DFT results

Crystal; Functional; Remark; Valence band discontinuity ΔEv (positive if higher in the bottom layer) [eV]
tin monosulfide/lead iodide heterobilayer; r2SCAN+rVV10 with HSE06 band edges; this method failed a lab check: barrier for holes; -1.71
YOBr on WTeS; r2SCAN+rVV10 with HSE06 band edges; this method failed a lab check: barrier for holes; 1.99